Nb2AsP [Pmm2], (100) surface, 15.2 Å film by HSE06 → WF 4.88 eV
Ti$_{4}$O$_{5}$ [#87] by r2SCAN → electronic density of states near the Fermi level (within about 0.4 eV) 0.428 states/eV per atom